Simulation summary

Compound  Space group  Functional  Real permittivity ε′ at 633 nm  Imaginary part of the dielectric function at 633 nm
Y2NiPdC  P4/mmm  r²SCAN  -0.61  16
Ag5Au2Zn5  C2/m  r²SCAN  -17  7.4
Zr2Ir3Al9  Cmcm  r²SCAN  12  28
Ca12Bi4N3S  Im-3m  r²SCAN+rVV10  10  1.6